Calculated properties

Formula & Space group & Case & measured & Method & Remark & Ionisation energy [eV] \\
\hline
Ga$_3$PAsSb & P3m1, no. 156 & (11$\bar{2}$0) face, 6.1 Å thin film & - & HSEsol & - & 5.4 \\
HfTiS$_6$ & - & freestanding sheet & - & PBE & doubtful & 5.6 \\
ZrO2 & P42/nmc & (100) surface, 21.7 Å film & - & PBEsol & - & 6.0 \\
2H-aluminum nitride & - & (11$\bar{2}$0) face, 7.8 Å thin film & AlN (P63mc): ionisation energy 9.5 eV (air-exposed epitaxial film, unchanged after sputter and anneal, synchrotron ARUPS) & HSE06@PBE & - & 6.6 \\
wurtzite ZnS & P63mc & (10-10) surface, 13.3 Å film & ZnS (phase not stated): ionisation energy 7.5 eV & PBE & - & 6.0 \\
InGa$_2$As$_3$ & Cmc2$_1$, no. 36 & (110) face, 8.0 Å thin film & - & PBEsol & - & 5.1 \\
Ga2AlAs3 & Imm2 & (010) surface, 6.0 Å film & - & PBE+D3 & - & 5.2 \\
ferroelectric lithium niobate & R3c, no. 161 & (11$\bar{2}$0) face, 7.6 Å thin film & - & PBE & - & 7.3 \\
AlGaAs$_2$ & Cm, no. 8 & (010) face, 7.9 Å thin film & - & LDA & - & 5.6 \\
Ga$_2$S$_3$ (gallium(III) sulfide) & R$\bar{3}$c, no. 167 & (11$\bar{2}$0) face, 6.2 Å thin film & - & PBE & - & 6.2 \\
Ge$_3$H & - & freestanding sheet & - & PBE & - & 4.4 \\
SrCl$_2$ (strontium chloride) & Pnnm, no. 58 & (100) face, 6.6 Å thin film & - & r2SCAN & - & 7.8 \\
B-tantala & C2/c, no. 15 & (001) face, 5.4 Å thin film & - & HSEsol & - & 8.6 \\
CsCNO & Pnma, no. 62 & (001) face, 11.2 Å thin film & - & PBEsol & - & 5.7 \\
α-cristobalite silica & P4$_3$2$_1$2, no. 96 & (100) face, 5.0 Å thin film & SiO2 (amorphous): ionisation energy 9.4 eV & PBEsol & - & 8.6 \\
Ba$_3$In$_2$O$_6$ & I4/mmm, no. 139 & (101) face, 12.4 Å thin film & - & vdW-DF2 & - & 4.5 \\
SrLi$_4$CTe & R3m, no. 160 & (11$\bar{2}$0) face, 8.5 Å thin film & - & LDA & doubtful: the cells may differ in a second way, such as a distortion that only some of them made, so their differences needn't come from the stated change & 2.4 \\
HfSSe & P3m1 & sheet, 1 layer & - & r²SCAN+rVV10 & doubtful & 6.2 \\
fluorite cadmium fluoride & - & (111) face, 19.0 Å thin film & CdF2 (Fm-3m): ionisation energy 11.7 eV (photoemission threshold, Ar-sputtered and annealed surface, UPS) & HSE06@PBE & - & 10.0 \\
MgCd$_4$Se$_5$ & R3m, no. 160 & (11$\bar{2}$0) face, 6.5 Å thin film & - & r²SCAN+D3(BJ) & - & 6.0 \\
Ga$_2$NP & Pmn2$_1$, no. 31 & (100) face, 3.5 Å thin film & - & PBEsol & - & 5.7 \\
Ge (germanium) & I4/mmm, no. 139 & (101) face, 10.3-Å-thick slab passivated with hydrogen & - & PBE & - & 4.3 \\
Ga2AlSbAs2 & I-4m2 & (100) surface, 4.1 Å film & - & r2SCAN & - & 5.1 \\
CsICl$_2$ (cesium dichloroiodide) & R$\bar{3}$m, no. 166 & (11$\bar{2}$0) face, 9.0 Å thin film & - & HSE06@PBE & - & 6.4 \\
SrMg$_2$Bi$_2$ & P$\bar{3}$m1, no. 164 & (11$\bar{2}$0) face, 9.7 Å thin film & - & PBE & - & 4.1 \\
CdBiS2Br & C2/m & (100) surface, 6.6 Å film & - & PBE & - & 5.0 \\
wurtzite indium antimonide & - & (11$\bar{2}$0) face, 4.7 Å thin film & InSb (F-43m): ionisation energy 4.8 eV (photoemission threshold) & PW91 & - & 4.9 \\
LuF$_3$ (lutetium fluoride) & P$\bar{3}$m1, no. 164 & (11$\bar{2}$0) face, 7.7 Å thin film & - & HSE06@PBE & - & 10.9 \\
NaAuTe & P6$_3$/mmc, no. 194 & (11$\bar{2}$0) face, 9.4 Å thin film & - & LDA & - & 5.3 \\
alpha-HGaO$_2$ & - & (010) face, 6.0 Å thin film & - & LDA & - & 7.7 \\
KHgSb & P6$_3$/mmc, no. 194 & (11$\bar{2}$0) face, 7.2 Å thin film & - & PBEsol & - & 3.9 \\
InGaO3 & R-3 & (0001) surface, 14.3 Å film & - & PBE & - & 6.1 \\